crystal & case & functional & remark & minimum removal energy over the sites sampled, any ligands coming from the surface [eV] \\
\hline
reorganized amorphous Al2O3 surface with OH termination after HF adsorption to a coverage of 5.4 nm⁻² & removal of one surface atom as H2O(g), 1.11 nm² surface cell & RPBE//r²SCAN+rVV10 & not checked against measurements; a rebuilt layer, which a real surface needn't reach; an upper bound; one patch of a glass that a learned potential made & 0.58 \\
clean p(2×2)-reconstructed Si(100) surface with asymmetric (buckled) dimers after uptake of 5.1 HCl/nm² & removal of one surface atom as SiCl4(g), 1.18 nm² surface cell & rev-vdW-DF2//r²SCAN+rVV10 & not checked against measurements; a rebuilt layer, which a real surface needn't reach; an upper bound & 3.79 \\
HBr-adsorbed InP(110) (surface density 2.0 HBr nm⁻², no preadsorbed species) & removal of one surface atom as InBr3(g), 1.47 nm² surface cell & rev-vdW-DF2//r²SCAN+rVV10 & not checked against measurements; an upper bound & 3.40 \\
rearranged form of amorphous SiO2 with OH, after adsorbing 2.8 HCl per nm² & removal of one surface atom as H2O(g), 1.45 nm² cell & HSE06//r²SCAN+rVV10 & not checked against measurements; a rebuilt layer, which a real surface needn't reach; an upper bound; one patch of a glass that a learned potential made & 0.84 \\
initially bare NiSi(010), in the setting Pnma, whose b is the shortest axis, after adsorbing 7.1 Br per nm² & removal of one surface atom as Ni(g), 1.13 nm² cell & r²SCAN+rVV10 & not checked against measurements; a rebuilt layer, which a real surface needn't reach; an upper bound; the starting surface has a lower form & 5.74 \\
initially bare monoclinic HfO2(-111), after adsorbing 5.3 HBr per nm² & removal of one surface atom as H2O(g), 1.31 nm² cell & HSE06//r²SCAN+rVV10 & not checked against measurements; a rebuilt layer, which a real surface needn't reach; an upper bound & 1.12 \\
W(110) surface carrying 7.1 adsorbed chlorine atoms per nm², with no termination before adsorption & removal of one surface atom as WCl5(g), 0.85 nm² surface cell & r²SCAN+rVV10 & not checked against measurements; an upper bound & 11.07 \\
hydroxylated rutile SnO2(110), with 4.7 terminal OH and 4.7 bridging OH per nm², after adsorbing 1.6 HF per nm² & removal of one surface atom as H2O(g), 1.29 nm² surface cell & RPBE//r²SCAN+rVV10 & not checked against measurements; an upper bound; sensitive to the slab's thickness & 0.41 \\
bare TiN(111), ending in Ti & removal of one surface atom as Ti(g), 0.93 nm² surface cell & r²SCAN+rVV10 & not checked against measurements; an upper bound & 6.80 \\
Si0.5Ge0.5(100)-(2×1), with one Cl on each dimer atom, after adsorbing 3.3 O per nm² & removal of one surface atom as SiCl(g), 1.23 nm² cell & RPBE//r²SCAN+rVV10 & not checked against measurements; a rebuilt layer, which a real surface needn't reach; an upper bound; one random arrangement of the alloy & 4.40 \\
initially bare MgO(100), after adsorbing 2.8 HCl per nm² & removal of one surface atom as H2O(g), 1.41 nm² cell & RPBE//r²SCAN+rVV10 & not checked against measurements; a rebuilt layer, which a real surface needn't reach; an upper bound & 1.16 \\
fluorinated (111) facet of bixbyite-structured In2O3 carrying 3.4 bridging fluorine atoms per square nanometer, after taking up 3.4 HF per square nanometer & removal of one surface atom as H2O(g), 1.78 nm² surface cell & HSE06//r²SCAN+rVV10 & not checked against measurements; a rebuilt layer, which a real surface needn't reach; an upper bound & 1.19 \\
monolayer MoS2 & removal of one surface atom as S(g), 1.40 nm² surface cell & r²SCAN+rVV10 & not checked against measurements; an upper bound & 6.11 \\
Al(111) surface carrying 29.0 adsorbed hydrogen atoms per nm², with no termination before adsorption & removal of one surface atom as Al(g), 0.83 nm² surface cell & RPBE//r²SCAN+rVV10 & not checked against measurements; a rebuilt layer, which a real surface needn't reach; an upper bound & 3.10 \\
0.9 HF per nm² adsorbed on hydroxylated wurtzite ZnO(0001) with 5.6 bridging OH per nm² & removal of one surface atom as H2O(g), 1.08 nm² surface cell & RPBE//r²SCAN+rVV10 & not checked against measurements; a rebuilt layer, which a real surface needn't reach; an upper bound; the polar slab has an unscreened field & 0.88 \\
initially bare amorphous InGaZnO4, after replacing 3.4 O per nm² by 2 F each & removal of one surface atom as GaF3(g), 1.16 nm² cell & RPBE//r²SCAN+rVV10 & not checked against measurements; a rebuilt layer, which a real surface needn't reach; an upper bound; one patch of a glass that a learned potential made & 2.95 \\